hybrid DFT (HSE06) run on Na2In2AsP (space group P-1) finished: average bond length from As to its 7 closest atoms = 2.926 Å
hybrid DFT (HSE06) run on Na4In4AsP3 (space group P1) finished: average bond length from As to its 7 closest atoms = 2.914 Å